DFT results

| formula | symmetry | system | method | remark | ΔE_sub [eV] |
|---|---|---|---|---|---|
| Pt3Si4Ti | Pm, No. 6 | point defect Ge_Si (site 1 of 4), 1 out of 16 | SevenNet-l3i5 (machine-learned potential) | - | 0.23 |
| cubic perovskite CdCsF3 | Pm-3m, No. 221 | point defect In_Cd, 1 out of 7 | PBE+D3(BJ) | doubtful: it includes the strain energy of another functional's geometry | 0.29 |
| SnZnTe2 | R3m | In substituting for Zn, 1 in 7 | r2SCAN+D3(BJ) | - | 0.49 |
| O5Se2Zn | Pbcn, No. 60 | point defect N_O (site 1 of 3), 1 out of 20 | MACE-MPA-0 (machine-learned potential) | - | 3.36 |